Calculated properties

We ran GGA-PBE on the (11-20) surface of MgPb (R-3m) (8.9 Å thick layer) and found that its mean distance to the nearest neighbour is 3.120 Å, its distance between the film's outermost nuclei is 7.063 Å and its shortest distance between two atoms is 3.066 Å.